Computed values

At the r²SCAN+U shifted to the HSE06 gap level, LiCo2F6 (P42nm) shows a long-wavelength refractive index of 1.66, a high-frequency dielectric constant of 2.77, an index of refraction n for 589 nm light of 1.66, a long-wavelength refractive-index anisotropy of 0.011, a birefringence at 589 nm of 0.248 and an optical absorption edge at 1 μm⁻¹ (direct transitions only) of 1.97 eV.